* Ti2Rh (space group I4/mmm), In substituting for Rh, 20% In: DFT (PBEsol) density of states within about 0.4 eV of the Fermi energy 0.703 states/eV per atom
* (110)-oriented BaCuAs surface (space group I41md), 4.7-Å-thick slab: DFT (r2SCAN) ionization potential 2.7 eV
* IrNi5CuAu (space group Immm): SevenNet-l3i5 (machine-learned potential) energy relative to the composition-weighted average of IrNi5Cu2 and IrNi5Au2 in their Immm forms 4.234 meV/atom
* Fe2Co2PtNi (space group P-3m1), (10-10) surface, 14.0 Å film: hybrid DFT (HSE06) total magnetic moment per atom 1.9 μB/atom
* Sr2GdNbO6 (space group P21/c): DFT (r2SCAN) formation enthalpy -3.3 eV/atom
* BaAu2GaSi (space group P4/nmm): r²SCAN+D4 density of states within about 0.4 eV of the Fermi energy 0.472 states/eV per atom
* BaCF (space group C2/m): mBEEF electron effective mass 0.94 mₑ
* (110)-oriented Pt4Au5 surface (space group I4/mmm), 12.1-Å-thick slab: SG4 (remark: doubtful: it includes the strain energy of another functional's geometry) surface energy 2.0 J m⁻²
* Pd5Au4Ag2 (space group P-1): HSEsol computed bandgap 0.0 eV
* TiW5Al2 (space group P-4m2): WC density of states within about 0.4 eV of the Fermi energy 0.562 states/eV per atom
* BaMgAu2Ga (space group I-4m2), neutral Mg_Au, 25-atom supercell, referenced to the pure elements: DFT (r2SCAN) ΔE_f 1.5 eV
* (100)-oriented NaAgN2O4 surface (space group Fdd2), 9.6-Å-thick slab: hybrid DFT (HSE06) ionization potential 6.6 eV
* SrPt3P (space group Pm): hybrid DFT (HSE06) density of states within about 0.4 eV of the Fermi energy 0.428 states/eV per atom
* Ge7C (space group Pm), Al_Ge (site 3 of 7), 1-in-28 replacement: DFT (LDA) (remark: doubtful: it includes the strain energy of another functional's geometry) substitution energy E_sub -0.2 eV
* CaIrO3 (space group P6322), Pt substituting for Ir, 1 in 6: DFT (LDA) (remark: doubtful: it includes the strain energy of another functional's geometry) substitution energy E_sub 0.9 eV
* Mg2Cd2ZnS5 (space group Imm2), (100) surface, 8.0 Å film: hybrid DFT (HSE06) computed bandgap 3.3 eV
* Rh2NiInB (space group P4/mmm), neutral In_Rh, 30 atoms/cell: TM density of states within about 0.4 eV of the Fermi energy 0.435 states/eV per atom
* TaS2, As_S in a sheet, 1-in-24 replacement: r²SCAN+SOC (remark: doubtful: it includes the strain energy of another functional's geometry) substitution energy E_sub 1.7 eV
* YGa3Al2 (space group P-3m1), neutral Ga vacancy (14-fold site), 36-atom cell: HISS density of states within about 0.4 eV of the Fermi energy 0.281 states/eV per atom
* Hf4NiSi (space group P4/mcc), neutral Hf-on-Ni antisite, 24-atom cell: DFT (LDA) density of states within about 0.4 eV of the Fermi energy 0.947 states/eV per atom
* SrMgSn (space group Pnma), (010) surface, 7.3 Å film: HSEsol computed E_g^dir 0.409 eV
* (11-20)-oriented GaB3N3P surface (space group P3m1), 5.8-Å-thick slab: r²SCAN+rVV10 ionization potential 5.0 eV
* (100)-oriented LaPt2ZnSi surface (space group P4/nmm), 8.4-Å-thick slab: rev-vdW-DF2 (remark: doubtful: it includes the strain energy of another functional's geometry) surface energy 1.3 J m⁻²
* (11-20)-oriented Rb2LiAlF6 surface (space group P-3m1), 11.7-Å-thick slab: hybrid DFT (HSE06) surface energy 0.3 J m⁻²
* Cd3Tl2Sb3 (space group P-1), Al_Cd (3-fold site), 1-in-12 replacement: PET-OMat-S (machine-learned potential) substitution energy E_sub 0.2 eV
* HgZn2SSe2 (space group Cm): r²SCAN+D4+SOC (remark: doubtful: it includes the strain energy of another functional's geometry) formation enthalpy -0.7 eV/atom
* MgCd4O5 (space group I-4), (100) surface, 3.9 Å film: hybrid DFT (HSE06) electron affinity χ 4.6 eV
* Cd5S4Se (space group R-3m), (11-20) surface, 3.8 Å film: DFT (PBEsol) ionization potential 5.3 eV
* Ti3FeS6 (space group P-31c), neutral Fe-on-Ti antisite (site 2 of 2), 40-atom cell: DFT (PBEsol) density of states within about 0.4 eV of the Fermi energy 0.726 states/eV per atom, DOS spin polarization near E_F 7.14 %, net spin magnetisation per cell 5.047 μB, maximum local spin moment 1.527 μB
* Ag2Ga2S3Te (space group C2), Pb_Ga, 1-in-8 replacement: DFT (r2SCAN) substitution energy E_sub 1.7 eV
* Sc5CuSe6S2 (space group R3m): PET-MAD-S 1.6 (machine-learned potential) transverse elastic wave velocity in the polycrystal 2.329 km/s, Debye temperature from elastic wave velocities 272.0 K
* InAlSe2 (space group P-1): hybrid DFT (HSE06) computed bandgap 0.9 eV